{"compound": "Hf0.5Zr0.5O2 (polar orthorhombic, No. 29) doped with Al and Mo on 12.5% and 6.25% of the cation sites respectively", "system": "fully relaxed Hf13Zr13Al4Mo2O64 supercell, one special quasi-random structure", "method": "r2SCAN+rVV10", "effective coordination number of Mo": 4.7, "average bond distance of Mo to its bonded neighbors [Å]": 1.859, "effective coordination number of O": 2.9, "average bond distance of O to its bonded neighbors [Å]": 2.064}